Q: What does r²SCAN give for O-site vacancy in the amorphous phase of InGaZnO4 (64 potential electron traps sampled, Fermi level at the conduction band bottom) (remark: a learned potential made the glass; not checked against measurements)?
A: The percentage of sites favoring the +2 charge state energetically is 84 % and the percentage of sites favoring the 0 charge state energetically is 16 %.